| crystal | space group | method | remark | result |
|---|---|---|---|---|
| Ga2Al5As2Sb5 | R3m | PET-OMat-S (machine-learned potential) | - | formation energy -0.21 eV/atom |
| Hf5Mn4Fe | P4/mmm | DFT (r2SCAN) | doubtful | volume 17.6 Å³/atom |